Calculated properties

SrSnS3 (space group Cmcm) by DFT-PBEsol → θ_D^el 301.7 K